151Eu Mössbauer spectroscopy of AgPt4Eu (F-43m, No. 216) was studied in DFT-r2SCAN, where its isomer shift against EuF3 (Eu) equals -5.6 mm/s and its quadrupole coupling (Eu) equals 0.00 mm/s.
151Eu Mössbauer spectroscopy of Sn4Rh2EuCa (Amm2, No. 38) was studied in DFT-r2SCAN, where its isomer shift against EuF3 (Eu) equals -8.7 mm/s, its quadrupole coupling (Eu) equals -13.75 mm/s, its field gradient Vzz (Eu) equals -10.9 ×10²¹ V/m² and its field gradient's asymmetry (Eu) equals 0.88.
Within r²SCAN+rVV10, 151Eu Mössbauer spectroscopy of Sc2EuTe4 (P2/m, No. 10) is found to have an isomer shift against EuF3 (Eu) of -11.1 mm/s, a quadrupole coupling (Eu) of -5.36 mm/s, a field gradient Vzz (Eu) of -4.26 ×10²¹ V/m² and a field gradient's asymmetry (Eu) of 0.48.
The 151Eu Mössbauer spectrum of Eu2NiMnO6 (P21/c) was studied in DFT-r2SCAN, where its isomer shift against EuF3 (Eu) equals -0.1 mm/s.
Within DFT-r2SCAN, 151Eu Mössbauer spectroscopy of Al20V2Eu (Fd-3m, No. 227) is found to have an isomer shift against EuF3 (Eu) of -6.6 mm/s and a quadrupole coupling (Eu) of 0.00 mm/s.
The 151Eu Mössbauer spectrum of Fr2EuCl4 (I4/mmm) was studied in r²SCAN+rVV10, where its isomer shift against EuF3 (Eu) equals -13.0 mm/s, its quadrupole coupling (Eu) equals -1.90 mm/s, its field gradient Vzz (Eu) equals -1.51 ×10²¹ V/m² and its field gradient's asymmetry (Eu) equals 0.00.
Within DFT-r2SCAN, the 151Eu Mössbauer spectrum of EuTiN2 (Pmmn) is found to have an isomer shift against EuF3 (Eu) of -8.5 mm/s, a quadrupole coupling (Eu) of -5.55 mm/s, a field gradient Vzz (Eu) of -4.42 ×10²¹ V/m² and a field gradient's asymmetry (Eu) of 0.73.
Within DFT-r2SCAN, the 151Eu Mössbauer spectrum of LiEu2(CN2)I3 (Fd-3m) is found to have an isomer shift against EuF3 (Eu) of -13.8 mm/s, a quadrupole coupling (Eu) of -8.02 mm/s, a field gradient Vzz (Eu) of -6.38 ×10²¹ V/m² and a field gradient's asymmetry (Eu) of 0.00.
151Eu Mössbauer spectroscopy of Pt2EuLaGe4 (Amm2, No. 38) was studied in DFT-r2SCAN, where its isomer shift against EuF3 (Eu) equals -9.9 mm/s, its quadrupole coupling (Eu) equals 5.49 mm/s, its field gradient Vzz (Eu) equals 4.37 ×10²¹ V/m² and its field gradient's asymmetry (Eu) equals 0.35.
Within DFT-r2SCAN, the 151Eu Mössbauer spectrum of EuP5O14 (P21/c) is found to have an isomer shift against EuF3 (Eu) of 1.3 mm/s.
The 151Eu Mössbauer spectrum of Ra3EuTa2O9 (P-3m1) was studied in DFT-r2SCAN, where its isomer shift against EuF3 (Eu) equals -8.6 mm/s, its quadrupole coupling (Eu) equals -11.33 mm/s, its field gradient Vzz (Eu) equals -9.01 ×10²¹ V/m² and its field gradient's asymmetry (Eu) equals 0.00.
Within DFT-r2SCAN, 151Eu Mössbauer spectroscopy of Os6Eu4O19 (I23, No. 197) is found to have an isomer shift against EuF3 (Eu) of -6.1 mm/s.